Calculated properties

## unsupported 7-cation-layer HfO2 (011) slab cleaved from the centrosymmetric orthorhombic Pbcn phase, 4.9 x 5.7 x 5.2 Å reference cell for hkl, uncovered surfaces
r²SCAN on r²SCAN+rVV10 geometries results
remark: not checked against measurements
surface energy (mean of both faces): 1.8 J m⁻²
ΔE vs. bulk monoclinic (P21/c): 716.2 meV per cation
energy of the parent bulk crystal relative to the bulk monoclinic (P21/c) phase: 92.7 meV per cation
magnitude of the vacuum-level step across the film: 0.00 eV

## unsupported 8-cation-layer ZrO2 (011) slab cleaved from the centrosymmetric orthorhombic Pbcn phase, indexed in a 5.0 × 5.6 × 5.2 Å basis, double-sided H2O adsorption, 3 per side per 38 Å² cell
LDA on r²SCAN+rVV10 geometries results
remark: the same calculation in r2SCAN+rVV10 missed its lab check; the Pbcn crystal isn't quite a minimum
surface energy (mean of both faces, relative to the crystal and free H2O at 0 K): -0.5 J m⁻²